Computed values

YInS2Cl2, sheet by RPBE (remark: doubtful) => valence band maximum below the vacuum level 7.07 eV